DFT results

Formula & Space group & Case & Functional & Remark & Result \\
\hline
AgCdHgBSe4 & I-4 & +3% uniaxial strain along [100] & evGW0@r²SCAN & - & computed E$_{gap}$ 0.6 eV \\
Ag$_3$Cu$_2$NiIr & Cm, no. 8 & - & hybrid DFT (HSE06) & - & volume 14 Å^3/atom \\
CrCa$_2$As$_3$ & P$\bar{1}$, no. 2 & - & DFT (r2SCAN) & without LO-TO splitting & highest Γ-point phonon frequency 372 1/cm \\
ZnCo & Pmmn, no. 59 & - & hybrid DFT (HSE06) & doubtful: it relaxed to a cell whose proportions differ from the given one's by over 8%; without LO-TO splitting & highest Γ-point phonon frequency 237 1/cm \\
Ge$_2$Bi$_2$S$_5$ & P$\bar{3}$m1, no. 164 & P$\bar{3}$m1-type order, 29% pairs of dissimilar atoms & r²SCAN+rVV10 & - & lattice parameter a 3.924 Å; c-axis length 15.64 Å; calculated density 5.761 g/cc; mean nearest-neighbour (NN) spacing 2.712 Å \\
SbAlB2P4 & P3m1 & - & DFT (r2SCAN) & - & DOS within ~0.2 eV of E$_F$ 0.212 states/eV per atom \\
Hf2VS2Se4 & Cm & -1% biaxial strain in the (001) plane & rev-vdW-DF2 & - & volume 22 Å^3/atom \\
Cu$_2$K$_4$PSb & Amm2, no. 38 & - & DFT (PBEsol) & doubtful & orientationally averaged effective hole mass (harmonic average) 1.605 m_0 \\
Pd$_2$ZrO$_6$ & P$\bar{3}$1m, no. 162 & - & DFT (PBEsol) & - & orientationally averaged effective hole mass (harmonic average) 1.370 m_0 \\
Lu2PN2 & I4/mmm & - & DFT (r2SCAN) & - & volume 16 Å^3/atom \\
AlAgCu$_4$ & C2/m, no. 12 & - & PET-OMAD-S (machine-learned potential) & - & ΔH$_f$ -0.1 eV atom⁻¹ \\
In$_2$Al$_3$P$_2$Sb$_3$ & Cm, no. 8 & - & PET-OMat-S (machine-learned potential) & - & Debye characteristic temperature from elastic data 281.7 K \\